Computed values

formula & space group & functional & result \\
\hline
SnSi7 & I-42m & DFT-PBE & bulk modulus 79 GPa \\
orthorhombic Al2In2BiAs2Sb & Pmm2 & PBE+D3 & calculated band gap 0.00 eV \\